When an In atom (bonded to 5 O; 3.93 Å from the defect) at an O vacancy (charge 0; the missing O was bonded to 1 In, 1 Ga and 2 Zn; nearest metals In at 1.7 Å, Ga at 1.7 Å, Zn at 2.4 Å, Zn at 2.8 Å and In at 3.6 Å) in a-InGaZnO4 is calculated with LAK on r2SCAN geometries (remark: such values missed their lab check, which had only other elements; a learned potential made the glass; the sign means little, as η is near 1), the QCC C_Q for In-115 is 159 MHz.